Computed values

| crystal | system | method | shortest centre–ligand Ti–Cl bond distance [Å] | longest center-to-ligand Ti–Cl distance [Å] | titanium–oxygen distance [Å] | titanium–nitrogen distance [Å] | minimum bond angle θ(Cl–Ti–Cl) [degrees] | maximum Cl–Ti–Cl valence angle [degrees] |
|---|---|---|---|---|---|---|---|---|
| gaseous TiCl3(dmae) | name: trichloro(2-dimethylaminoethoxo)titanium | ωB97X-D3(BJ) | 2.211 | 2.234 | 1.782 | 2.366 | 97 | 115 |